Calculated properties

Calculations on a dilute Se solute in Ti2NbC2 (space group C2/c) with r²SCAN yield a solution energy of Se on the C site of 0.35 eV, a C-site substitutional solution enthalpy of Se at solute saturation of 2.80 eV and a Se_C defect relaxation volume ΔV$_{rel}$ of 13.2 Å^3. With r²SCAN, we obtain for a single selenium impurity atom in monoclinic TiNb$_2$C$_3$ (space group C2/m, no. 12) a solution energy of Se on the C site of 2.20 eV, a C-site substitutional solution enthalpy of Se at solute saturation of 3.23 eV and a Se_C defect relaxation volume ΔV$_{rel}$ of 14.3 Å^3. Calculations on a single selenium impurity atom in orthorhombic Ti$_2$NbC$_3$ (space group Pnma, no. 62) with r²SCAN yield a solution energy of Se on the C site of 0.89 eV, a C-site substitutional solution enthalpy of Se at solute saturation of 2.45 eV and a Se_C defect relaxation volume ΔV$_{rel}$ of 13.4 Å^3. Calculations on a single selenium impurity atom in Nb$_4$AlC$_3$ MAX phase with r²SCAN yield a solution energy of Se on the C site of 2.14 eV, a C-site substitutional solution enthalpy of Se at solute saturation of 3.61 eV and a Se_C defect relaxation volume ΔV$_{rel}$ of 14.8 Å^3.